Computed values

MnFe₂Rh₃ in P4/mmm by DFT-r2SCAN → 3d-projected electron count per Mn site in the occupied bands 5.5, mean energy of the filled manganese 3d states measured from the Fermi level -2.64 eV, 3d-projected electron count per Fe site in the occupied bands 6.4, mean energy of the filled iron 3d states measured from the Fermi level -4.14 eV, 4d-projected electron count per Rh site in the occupied bands 8.4, mean energy of the filled rhodium 4d states measured from the Fermi level -2.99 eV
NiPt₁₅Zn₄ in P4/mmm by DFT-r2SCAN → 3d-projected electron count per Ni site in the occupied bands 8.7, mean energy of the filled nickel 3d states measured from the Fermi level -1.97 eV, 5d-projected electron count per Pt site in the occupied bands 9.0, mean energy of the filled platinum 5d states measured from the Fermi level -3.42 eV, 3d-projected electron count per Zn site in the occupied bands 10, mean energy of the filled zinc 3d states measured from the Fermi level -7.17 eV
La₁₀In₃Sb₃ in P-62m by DFT-r2SCAN → 5p-projected electron count per In site in the occupied bands 2.3, mean energy of the filled indium 5p states measured from the Fermi level -0.89 eV, 5s-projected electron count per Sb site in the occupied bands 1.5, mean energy of the filled antimony 5s states measured from the Fermi level -9.21 eV, 5p-projected electron count per Sb site in the occupied bands 3.6, mean energy of the filled antimony 5p states measured from the Fermi level -2.55 eV
La₂Pt₄AuAl₃ in P-4m2 by DFT-r2SCAN → 5d-projected electron count per La site in the occupied bands 2.1, mean energy of the filled lanthanum 5d states measured from the Fermi level -2.98 eV, 4f-projected electron count per La site in the occupied bands 0.2, mean energy of the filled lanthanum 4f states measured from the Fermi level -2.29 eV, 5d-projected electron count per Pt site in the occupied bands 9.0, mean energy of the filled platinum 5d states measured from the Fermi level -3.79 eV
CsRbReS₄ in P2₁/m by r2SCAN+rVV10 → 5p-projected electron count per Cs site in the occupied bands 6.0, mean energy of the filled cesium 5p states measured from the Fermi level -8.95 eV, 4p-projected electron count per Rb site in the occupied bands 6.0, mean energy of the filled rubidium 4p states measured from the Fermi level -11.37 eV, 5d-projected electron count per Re site in the occupied bands 5.1, mean energy of the filled rhenium 5d states measured from the Fermi level -4.85 eV
Ba₆Te₅S in C2/m by r2SCAN+rVV10 → 5p-projected electron count per Ba site in the occupied bands 6.0, normalized first moment of the occupied Ba 5p projected density of states about the VBM -12.49 eV, 5s-projected electron count per Te site in the occupied bands 1.9, normalized first moment of the occupied Te 5s projected density of states about the VBM -9.26 eV, 5p-projected electron count per Te site in the occupied bands 5.4, normalized first moment of the occupied Te 5p projected density of states about the VBM -0.95 eV
Mg₃AuAl₃Ge₂ in P-62m by DFT-r2SCAN → 4p-projected electron count per Ge site in the occupied bands 3.8, mean energy of the filled germanium 4p states measured from the Fermi level -3.43 eV
MnSc₂NpO₈ in Cmmm by r2SCAN+U → 5f-projected electron count per Np site in the occupied bands 3.5, normalized first moment of the occupied Np 5f projected density of states about the VBM -1.91 eV, 2p-projected electron count per O site in the occupied bands 4.8, normalized first moment of the occupied O 2p projected density of states about the VBM -2.54 eV